Computed values

Mg2YbWO6 (magnesium ytterbium tungsten oxide) (R3) | HSE06 (remark: 4f levels left out) | computed smallest direct gap 4.938 eV
cinnabar (HgS), +4.5% shear strain between [1-100] and [11-20] | rev-vdW-DF2 | computed smallest direct gap 1.149 eV [experiment: unstrained HgS (α (cinnabar, hexagonal), P3121): band gap 2.0 eV]
InGaAlSb3 (indium gallium aluminum antimonide) (Cm), +3% uniaxial strain along [001], other dimensions held | evGW0@r²SCAN | computed smallest direct gap 0.906 eV
hexagonal diamond Si (P6_3/mmc) | mBJ | computed smallest direct gap 1.735 eV [experiment: Si (Fd-3m): smallest direct gap 3.48 eV]
InGa2Al3As6 (indium gallium aluminum arsenide) (P3m1), -0.8% uniaxial strain along [11-20] | HSE06 | computed smallest direct gap 1.376 eV | hole mass (harmonic mean over directions) 0.279 m_e
Ba2AlGaSn2H2 (P3m1), +2.25% uniaxial strain along [0001], other dimensions held | HSE06 | computed smallest direct gap 0.986 eV
Rb3Ag3As2 (R-3m) | PBE0@PBE | computed smallest direct gap 2.754 eV
Hg3MgS2Se2 (Cmm2) | B1WC | computed smallest direct gap 0.921 eV | median energy of the optical transitions 4.647 eV